Calculated properties

Zr₂Au₆In (C2/m) by r²SCAN -> N(EF) 0.29 per eV per atom
LaMg₄Ag₂ (Cmmm) by r²SCAN -> N(EF) 0.56 per eV per atom
PdAuSe₂ (R3̄m) by r²SCAN -> N(EF) 0.52 per eV per atom
LaAgSn₂ (Cmcm) by r²SCAN -> N(EF) 0.33 per eV per atom
Zr₂Ti₃Bi₂ (C2/m) by r²SCAN -> N(EF) 0.45 per eV per atom
La5Pd2In (I4/mcm) by r²SCAN -> N(EF) 0.83 per eV per atom
BaIn₂Al₂ (I4/mmm) by r²SCAN -> N(EF) 0.20 per eV per atom
La₈Ag₂Au (C2/m) by r²SCAN -> N(EF) 0.93 per eV per atom